Crystal	Symmetry	System	Functional	Remark	Result
amorphous In-Ga-Zn oxide (In:Ga:Zn = 3:1:1)	-	O atom (neighbours Ga at 1.85 Å (which has 5 O), Ga at 1.95 Å (6 O), In at 2.16 Å (5 O)), defect-free, quenched sample 8, 1 eV broadening, energy scale calibrated to ZnO's measured peak	r²SCAN with a full core hole	such values missed their lab check; a learned potential made the glass	oxygen K-edge XAS onset (0.25 Mb cross-section threshold) 532.02 eV; center of mass of the O K-edge XAS spectrum between 528 and 548 eV 538.66 eV; location of the 1st of 4 maxima in the O K-edge absorption cross-section 534.2 eV; O K-edge XAS peak position (peak 2 of 4) 536.7 eV; O K-edge absorption peak energy (3rd of 4 peaks) 539.7 eV; O K-edge XAS peak position (4th of 4 peaks) 541.6 eV
La/V co-substituted Pca2₁ HfO2 (La on 9.38% of cation sites, V on 9.38% of cation sites)	-	0 GPa, one Hf26La3V3O64 quasirandom supercell, spatially uniform +P to −P switching, cross-plane oxygen motion through Pbcm	HSE06 on r²SCAN+rVV10 geometries	not checked against measurements; the polar phase is strongly distorted	transition-state energy for polarization switching, relative to the initial polar state 165.3 meV per formula unit
orthorhombic HfAl	Cmcm	(C_i–V_Al) defect complex, in a hole beside the vacant site	RPBE + defect scattering theory	not checked against measurements	average residual resistivity per at.% over crystal directions, dilute limit 32.5 μΩ cm per at.%
α-cristobalite-type SiO2(101) with a surface chlorine concentration of 4.9 × 10¹⁸ atoms m⁻²	-	C atom (in C2H6Al; bonded to 3 H and Al; one of 2 alike) of reacted AlMe3 (split into C2H6AlCl (with Cl from the slab, with no bond to the surface) and CH3 (on Si)), adsorbed at an areal density of 0.61/nm²	HSE06 ΔSCF on r²SCAN+rVV10 geometries	its lab check passed, but had no case like this; other products may be lower	C 1s BE (vs. E_vac of the adsorbate-free surface, one-point calibration to experiment) 289.06 eV
ZnTe	F-43m	Mg on Zn's site, neutral, 1e20 defects/cm³, 300 K, relaxation-time approximation	r²SCAN + T-matrix and Boltzmann transport	this method missed its lab check; the change in the bonds probably reaches beyond the atoms calculated	phonon frequency at 50% thermal conductivity accumulation 0.98 THz; phonon MFP Λ at κ_cum/κ_L = 50% 380 nm
reactant complex of the gas-phase reaction Hf(MeCp)2(CH3)2 + Si(OH)2(OSiH3)2 → Hf(OSi(OH)(OSiH3)2)(MeCp)2(CH3) + CH4	-	singlet; second reactant: a molecular model of a geminal silanol; surface modeled: silica	ωB97M-V//ωB97X-D3(BJ)	not checked against measurements	enthalpy at 298 K with respect to the infinitely separated reactants -31.4 kJ mol⁻¹
bare cubic TaN(100), distorted	-	Ti atom (bonded to 4 O, and to N of the surface) of intact adsorbed Ti(OiPr)4, coverage 0.65 per nm²	PBEsol ΔSCF on r²SCAN+rVV10 geometries	not checked against measurements; the thin slab distorts; the surface is metastable, as it has a lower form; the slab is probably too thin, so it may be 0.4 eV off; less sure for a transition metal in a compound	core-level Ti 2p3/2 binding-energy shift (relative to Ti bonded to 4 O in gaseous Ti(OiPr)4, after adding the adsorbate-free surface's work function) -3.62 eV
monoclinic HfO2 (P21/c) alloyed with Mg and Nb at 6.25% and 12.5% of the metal sites, respectively	-	0 GPa, Hf26Nb4Mg2O64 quasirandom supercell, single configuration	r²SCAN+rVV10	-	angle between the a and c axes of the monoclinic cell (β) 99.2 deg; average volume per cation 33.79 Å3
Al adatom on monolayer WS2, biaxial tensile strain ε = 3%, single-adatom limit	-	-	PBEsol	the same calculation in r2SCAN+rVV10 missed its lab check on metal adatoms	adatom adsorption energy E_ads (gas-phase atom as zero, negative if bound) -1.560 eV
*Ta(CH3O)4 decomposition to *Ta(CH3O)3 + *CH3O over the Al-terminated (110) facet of Al3Ta already covered by 10.8 O adatoms per nm²	-	supercell area of 1.4 nm²	optB88-vdW//rev-vdW-DF2	the same calculation in rev-vdW-DF2 missed its lab check on clean surfaces' barriers; the surface itself rearranges; the layer rearranges into a lower form than its reference; the layer has a lower arrangement that the search missed; the barrier may be too high, as the path starts above the reactants' lowest state; the saddle has no imaginary mode on a rigid slab; counts from the reactant's rearranged layer; the barrier may be too low, as DFT didn't follow the whole path	reaction barrier measured from the adsorbed reactant 1.20 eV
Hf2Si	I4/mcm	interstitial N next to a vacancy of Hf	RPBE + defect scattering theory	not checked against measurements	average residual resistivity per at.% over crystal directions, dilute limit 77.2 μΩ cm per at.%
amorphous-phase AlOF	-	ligand transfer F* + AlH(CH3)2 → H* + AlF(CH3)2, which hands H to a top Al atom (originally bonded to 4 F and 2 O), 1.39 nm² supercell	HSE06-D3(BJ)//r²SCAN+rVV10	not checked against measurements; one site of one small amorphous model; the starting site has a lower form	reactant adsorption energy before reaction (negative means binding) -2.01 eV; final-state energy before desorption, relative to the separated reactants -1.69 eV; ΔE_r between separated reactants and separated products, surface in its lowest-lying structure found -0.03 eV
Mo(NH2)(PF3)* → Mo(NH)(PF3)* + H* on the Mo/N-terminated β-Mo2N(001) surface	-	-	harmonic transition-state theory on RPBE//rev-vdW-DF2	-	log10 of the rate constant of the forward reaction in s⁻¹ at 200 °C -2.8; log10 of the rate constant of the forward reaction in s⁻¹ at 300 °C -0.2; log10 of the rate constant of the forward reaction in s⁻¹ at 400 °C 1.7
amorphous indium gallium zinc oxide with an atomic ratio of In:Ga:Zn = 1:3:6	-	Zn atom (bonded to 4 O; 3.85 Å from the defect) at an O vacancy holding two H (charge +2; as one H on metal and a hydroxyl; the missing O was bonded to 2 Ga and 1 Zn; nearest metals Ga at 1.8 Å, Ga at 1.9 Å, Zn at 2.6 Å, Zn at 3.2 Å and Ga at 3.4 Å)	HSE06 on r²SCAN geometries	such values missed their lab check; a learned potential made the glass	⁶⁷Zn NQCC (C_Q) 16.4 MHz
N vacancy near the interface of Si3N4 deposited on the polar faces of GaN	-	Ga-face GaN(0001)/Si3N4, interface no. 1, 1.4 Å on the GaN side	HISS	one site in one model; a metastable level in HSE06; the same calculation in HSE06 missed its lab check	trap energy E_T − E_V for the +3/+2 transition, with respect to the GaN valence band 0.94 eV; trap energy E_T − E_V for the +2/+1 transition, with respect to the GaN valence band 0.78 eV; trap energy E_T − E_V for the +1/0 transition, with respect to the GaN valence band 3.54 eV
HfZrO4	Pc	Y on Zr's site next to interstitial H, polar orthorhombic phase, Hf and Zr in alternate (001) planes, charge -2	r²SCAN	such values missed their lab check	initial-state O 1s BE shift vs. pristine bulk (one atom, 1.9 Å from defect center) -0.50 eV; initial-state O 1s BE shift vs. pristine bulk (one atom, 2.0 Å from defect center) -0.53 eV; initial-state O 1s BE shift vs. pristine bulk (one atom, 2.3 Å from defect center) -0.37 eV; initial-state O 1s BE shift vs. pristine bulk (one atom, 2.5 Å from defect center) -0.04 eV; initial-state O 1s BE shift vs. pristine bulk (one atom, 2.8 Å from defect center) -0.51 eV; initial-state O 1s core-level binding-energy shift relative to the perfect crystal (single atom 3.1 Å from the defect center, lower value of the 2 inequivalent sites at that distance) -0.26 eV
hydroxylated β-Ga2O3(010) surface with 5.8 terminal and 5.8 bridging OH groups per nm²	-	Ga atom (in C4H10GaO; bonded to O and C, and to 2 O of the surface) of the adsorbed product of the step O-GaEt2* + N2O → O-GaEt(OEt)* + N2 (earlier: GaEt3 binds at O-H and loses Et as C2H6), adsorbed at an areal density of 0.73/nm²	r²SCAN on r²SCAN+rVV10 geometries	the product may have lower forms	ground-state Bader charge of Ga 1.67 e; Bader charge on core-ionised Ga, counting the hole's positive charge 2.01 e; adsorbate Bader electron gain in the core-hole state (overstates charge transfer) 0.31
a single Pt adatom at an A step (with a square microfacet) of Co(0001)	-	-	RPBE	-	d_NN(Co) at the step foot 2.53 Å; Bader charge at the foot of the step -0.58 e; unsigned Hirshfeld atomic spin moment at the foot of the step 0.52 μB
O interstitial in an amorphous Ga-Zn mixed oxide (Ga:Zn = 1:2 by moles of metal)	-	at a site where it rests at charge 0 as a peroxide ion, with O bonded to Ga at 1.97 Å, Zn at 2.29 Å, and O bonded to Zn at 2.05 Å, Ga at 2.11 Å, Zn at 2.21 Å	HISS	a learned potential made the glass; not checked against measurements, and a related check on crystals missed; a single hole may be bound too weakly; one site in one model	E_CBM - E(-/0) 0.95 eV; E_CBM - E(2-/-) 2.24 eV; E(-/0) - E_VBM 2.75 eV; E(2-/-) - E_VBM 1.46 eV
hydroxylated anatase TiO2(001), with 4.7 terminal OH per nm²	-	F atom (bonded to Hf, and to Ti of the surface; one of 3 alike) of intact adsorbed HfF4, coverage 0.78 per nm²	HSE06 ΔSCF on r²SCAN+rVV10 geometries	its lab check passed, but had no case like this; the real surface's full reconstruction is left out	F 1s BE (vs. E_vac of the adsorbate-free surface, one-point calibration to experiment) 690.43 eV
Si(100)-(2×1) slab with one OH at the same end of every dimer in a row and one H at the opposite end	-	C atom (in a molecule with no bond to the surface; bonded to 3 H and C; one of 2 alike) of intact adsorbed acetone, adsorbed at an areal density of 0.85/nm²	HSE06 ΔSCF on r²SCAN+rVV10 geometries	not checked against measurements; the surface is metastable, as it has a lower form; at best metastable, as a reacted form is lower	core-level C 1s binding-energy shift relative to C bonded to 3 H and C in gaseous acetone -0.29 eV
polar orthorhombic (Pca21) ZrO2 with Y on 6.25% of the cation sites and Mo on 3.12% of the cation sites	-	stress-free, one quasi-random Zr29Y2MoO64 cell, uniform polarization reversal through the tetragonal structure	HSE06 on r²SCAN+rVV10 geometries	-	computed bandgap energy (at the transition state) 3.47 eV
Zr	P63/mmc	dissolved Cr	r²SCAN	this method missed its lab check	equilibrium E_a for interstitial diffusion, from the ground-state site 1.74 eV
Si₂Ge≡Si• centre near the HfO2/SiO2/Si0.5Ge0.5(001) interface, Si0.5Ge0.5 pseudomorphically strained to Si	-	0.6 Å into the Si0.5Ge0.5 from interface 4, the lower (001) face of Si0.5Ge0.5 against SiO2, total charge +1, reaction: Si-H + H in a bond of the channel → bare Si + H2	HISS	one path at one site in one model; the same calculation in HSE06 missed its lab check	activation energy of the forward reaction 0.86 eV; activation energy of the reverse reaction 0.34 eV; reaction energy 0.51 eV